Simulation summary

## MoK$_{2}$Br$_{6}$ (R$\bar{3}$, rhombohedral)
r2SCAN+rVV10 results
formation energy: -1.5 eV/atom

## Cu$_{4}$Rh (I4/mmm, tetragonal)
DFT-r2SCAN results
resistivity at 300 K: 10 μΩ cm

## ordered AgAl$_{0.5}$Ga$_{0.5}$S$_{2}$ (I$\bar{4}$, tetragonal)
DFT-PBEsol results
static dielectric constant: 9

## ordered Mg$_{0.5}$Zn$_{0.5}$InF$_{3}$ (Fm$\bar{3}$m, cubic)
AM05+U results
volume: 13 Å³/atom

## SnCuLuS$_{3}$ (P2$_{1}$/m, monoclinic)
DFT-r2SCAN results
volume: 21 Å³/atom

## HgCs$_{2}$GeSe$_{4}$ (I$\bar{4}$2m, tetragonal)
PET-OMAD-S (machine-learned potential) results
formation energy: -0.7 eV/atom

## Pd$_{3}$PtW$_{2}$ (Pmm2, orthorhombic)
PET-OMAD-S (machine-learned potential) results
remark: without LO-TO splitting
highest zone-center phonon: 220 cm-1

## SrO$_{3}$ (Aea2, orthorhombic)
SevenNet-0+D3(BJ) (machine-learned potential) results
bulk modulus: 62 GPa

## lithium niobate-type ZnGeO$_{3}$, +1% strain applied along the [11$\bar{2}$0] axis
DFT-r2SCAN results
energy relative to the unstrained cell: 0.964 meV/atom
uniaxial stress, positive in tension: 3.269 GPa

## V$_{3}$Ge$_{2}$Sn (Imm2, orthorhombic)
PET-OMat-S (machine-learned potential) results
remark: doubtful: it relaxed to a cell whose proportions differ from the given one's by over 8%
volume: 18 Å³/atom

## BaS$_{2}$O$_{6}$ (R3, rhombohedral)
DD-r2SCANH+SOC results
calculated smallest direct gap: 9.878 eV

## AlGa3N3As (Cm)
DFT-r2SCAN results
mean distance from Ga to its 2 nearest neighbours: 2.003 Å
mean distance from Al to its 2 nearest neighbours: 1.942 Å

## ordered Hg$_{0.5}$Zn$_{0.5}$Se (Pmn2$_{1}$, orthorhombic)
DFT-HSE06 results
remark: doubtful
hole mass (harmonic mean over directions): 0.206 m_e

## ordered Ba$_{0.5}$Ca$_{0.5}$Mg (C2/m, monoclinic)
DFT-PBEsol results
lattice constant a: 8.310 Å
lattice constant b: 8.318 Å
lattice constant c: 3.987 Å
density: 2.724 g/cm³
mean distance to the nearest neighbour: 3.551 Å
mean distance from Ba to its 14 nearest neighbours: 3.787 Å

## ordered Sn$_{2.5}$Si$_{1.5}$C (R3m, rhombohedral)
DFT-HSE06 results
formation energy: 0.9 eV/atom

## TaHf$_{2}$CN$_{2}$ (I4mm, tetragonal)
DFT-r2SCAN results
calculated band gap: 0.0 eV

## SnSrNa$_{2}$Br$_{6}$ (R3, rhombohedral)
vdW-DF results
volume: 36 Å³/atom

## ScLaP$_{2}$ (P4/mmm, tetragonal)
DFT-PBEsol results
remark: doubtful
resistivity from phonons at 300 K (in the basal plane): 111.5 μΩ cm
resistivity from phonons at 300 K (along c): 72.41 μΩ cm
electron-phonon coupling constant λ: 0.271
electrons' mean free path at 300 K: 9.587 nm

## GaTiSi (Cmcm, orthorhombic), at a pressure of 6 GPa
DFT (LDA) results
density of states within about 0.2 eV of the Fermi level: 0.483 states/eV per atom

## RuTaP (F$\bar{4}$3m, cubic), in the TaRuAs lattice
DFT-HSE06 results
calculated smallest direct gap: 1.800 eV

## ZrV2N (P4/nmm)
AM05 results
density of states within about 0.2 eV of the Fermi level: 0.870 states/eV per atom

## Mo2Si3C5 (R3m), -0.5% uniaxial strain along [0001]
DFT-PBEsol results
density of states within about 0.2 eV of the Fermi level: 0.341 states/eV per atom
energy relative to the unstrained cell: 0.357 meV/atom
uniaxial stress, positive in tension: -2.091 GPa

## PtMgSi (F$\bar{4}$3m, cubic)
DFT-PBEsol results
formation energy: -0.6 eV/atom

## Cl$_{3}$F (Cmc2$_{1}$, orthorhombic), at a pressure of 4 GPa
PBEsol+D3 results
remark: without LO-TO splitting
highest zone-center phonon: 470 cm-1